{"formula": "barium iron carbide (BaFe₂C₂)", "sg": "No. 139", "case": "-3% isotropic strain within the (001) plane", "xc": "LDA (VWN)", "density of states within about 0.2 eV of the Fermi level [states/eV per atom]": 0.876}
{"formula": "intermetallic MnGa₂", "sg": "No. 123", "xc": "v2-sregTM", "density of states within about 0.2 eV of the Fermi level [states/eV per atom]": 0.415, "mean Fermi velocity [10⁵ m/s]": 5.267, "spin polarisation near the Fermi level [%]": 13.55, "largest spin moment on one atom [μB]": 2.044}